Computed values

C7H6N2 (P21), pressurized to 2 GPa
functional: DFT-r2SCAN
electron effective mass m*: 2.69 m_e

C18H10Cl2 (P-1), at 1 GPa
functional: rVV10
remark: doubtful: the cell isn't fully relaxed
electron effective mass m*: 4.34 m_e

PbI2 (lead diiodide), two-dimensional crystal, -0.5% in-plane biaxial strain
functional: WC
electron effective mass m*: 0.25 m_e

GaAlSTeSe (P1), -1.5% isotropic strain within the (100) plane
functional: PBEsol+SOC
electron effective mass m*: 0.26 m_e

C4H6N4O3Te2 (P-1)
functional: rVV10
electron effective mass m*: 1.45 m_e

K4OBr2 (I4/mmm), +2% uniaxial strain along [110]
functional: DFT-r2SCAN
electron effective mass m*: 0.42 m_e

Cd2Al3GaS8 (C2)
functional: SCAN
electron effective mass m*: 0.27 m_e

RbNaAg2Se2 (C2/m)
functional: DFT-PBEsol
electron effective mass m*: 0.57 m_e

In2HfBr2I4 (C2/m), +3% isotropic strain within the (100) plane
functional: DFT-r2SCAN
electron effective mass m*: 1.11 m_e

MnInAsSe (R3m)
functional: TASK
remark: not the ground state
electron effective mass m*: 0.08 m_e

In3Ga4P4As3 (R3m), -4.5% (0001) biaxial strain, out-of-plane dimension fixed
functional: DFT-PBEsol
remark: doubtful: the gap is so narrow that the bands may be inverted
electron effective mass m*: 0.06 m_e

Cu2ZnCdGa2S6 (P1)
functional: DFT (LDA)
electron effective mass m*: 0.12 m_e

Sn3GeO8 (Pmmm), -1% biaxial strain in the (010) plane
functional: DFT (LDA)
electron effective mass m*: 0.17 m_e

InGaS3 (P61), -1% isotropic strain within the (0001) plane
functional: DFT-r2SCAN
electron effective mass m*: 0.25 m_e

Sr2CuInO3S (P4/nmm)
functional: DFT-PBEsol
electron effective mass m*: 0.22 m_e

BiPbF7 (P-1)
functional: rVV10
electron effective mass m*: 1.07 m_e

AsCl5 (P63/mmc), on the lattice of SbCl5
functional: MS0
electron effective mass m*: 0.77 m_e

NbOBrI2 (C2/m), +1% (010) biaxial strain, out-of-plane dimension fixed
functional: rev-vdW-DF2
electron effective mass m*: 2.20 m_e

C14H8Se2 (P21/c)
functional: HSE12
electron effective mass m*: 1.94 m_e

C5H4N2O3Te2 (P-1)
functional: r²SCAN+D3(BJ)
remark: doubtful
electron effective mass m*: 2.20 m_e

Ba2GaNbO6 (P4/mmm), -2.4% uniaxial strain along [100]
functional: DFT-PBEsol
remark: doubtful
electron effective mass m*: 0.41 m_e

NaRhS2 (R-3m)
functional: DFT-r2SCAN
electron effective mass m*: 0.40 m_e

Ruddlesden-Popper Ba2ZrO4 (I4/mmm)
functional: vdW-DF2
remark: doubtful
electron effective mass m*: 0.60 m_e

PbC2O4 (lead(II) oxalate) (C2/c), -0.8% isotropic strain within the (010) plane
functional: r²SCAN+rVV10
electron effective mass m*: 2.45 m_e

AsS2 (C2/m), +2% axial strain in the [010] direction
functional: rev-vdW-DF2
electron effective mass m*: 0.43 m_e

CsKInBi (R3m), pressurized to 1 GPa
functional: BLYP
electron effective mass m*: 0.52 m_e

Ba6HfTi3O14 (Amm2)
functional: DFT-PBEsol
electron effective mass m*: 0.65 m_e

In4Ga2AlP7 (R3m), +0.5% axial strain in the [1-100] direction
functional: DFT-r2SCAN
electron effective mass m*: 0.13 m_e

anticotunnite dilithium oxide, +1.5% axial strain in the [001] direction
functional: DFT-PBEsol
remark: doubtful: the differences between the cells may be largely numerical noise or rounding
electron effective mass m*: 0.78 m_e

6H-carborundum (P63mc)
functional: DFT (LDA)
electron effective mass m*: 0.50 m_e
lab value: electron mass 0.69 m_e (6H)

spinel magnesium orthogermanate, pressurized to 10 GPa
functional: DFT-HSE06
electron effective mass m*: 0.36 m_e

Li2Ba2SbBi (P-6m2)
functional: DFT-r2SCAN
electron effective mass m*: 0.37 m_e